With rev-vdW-DF2, we obtain for SiI4 adsorbed on Si/Ti-terminated Ti5Si3(0001) (remark: the program warned about an electronic state; some starts fell apart, so it may be short-lived) a change in zero-point vibrational energy (ZPVE) upon adsorption of 0 eV, a Bader charge on the adsorbate (net) of -0.62 e, a ΔWF on adsorption, 1.44 nm² per adsorbate of 0.14 eV and a wavenumber of the stiffest harmonic adsorbate mode of 336 1/cm.
With DFT (PBEsol), we obtain for Hf0.25Zr0.75O2:Ga (Pca2₁, 6.25% cation-site substitution, 1.56% of O sites vacant for charge balance) (zero pressure, one Zr23Hf7Ga2O63 SQS) (remark: not checked against measurements) an a-axis lattice constant of 5.241 Å, a cell length b of 5.033 Å and a c-axis lattice constant of 5.061 Å.
With r2SCAN meta-GGA, we obtain for an O atom (bonded to 1 Ga and 2 Zn; 1.56 Å from the defect) at interstitial H (charge +1; as a hydroxyl; nearest metals Zn at 2.3 Å, Zn at 2.5 Å, Ga at 2.6 Å, Zn at 2.8 Å and Zn at 2.9 Å) in amorphous Ga-Zn oxide (Ga:Zn = 1:2) (remark: not checked against measurements; a learned potential made the glass; without the cell's charged background, about 0.2 eV higher per unit of positive charge; with the core hole its sign may differ) an initial-state O 1s core-level binding energy shift relative to the O average in the defect-free film of -0.03 eV and an O 1s binding energy shift without final-state effects, relative to the same atom in the absence of the defect of 0.39 eV.
Calculations on Nb on Ga's site in wurtzite GaN (space group P63mc) (charge 0, spin 1, about C3v symmetry, nucleus: Ga with 4 N at 1.94 to 1.97 Å, 3.09 Å from the atom with the most spin, mean of 3 alike) with r²SCAN on HSE06 geometries (remark: the isotropic part lacks core polarization; in a test radical the isotropic part was over 25% off the all-electron value) yield a ⁶⁹Ga isotropic hyperfine coupling of 67.4 MHz and an axial hyperfine coupling constant b of ⁶⁹Ga (with A∥ = a + 2b) of 1.60 MHz.